Calculated properties

trigonal Ca2In2S5 in P-3m1 / rSCAN (remark: doubtful: it includes the strain energy of another functional's geometry) / formation energy -1.5 eV per atom